compound & symmetry & method & remark & energy of mixing from PbSnP2 and PbGeP2 in the P3m1 structure [meV/atom] \\
\hline
Pb3SnGe2P6 & P31m, no. 157 & LDA & doubtful: the cell and its end members may not have kept one structure & -4.575 \\
Pb3Sn2GeP6 & P31m, no. 157 & PBE+D3(BJ) & doubtful: the cell and its end members may not have kept one structure & -3.831 \\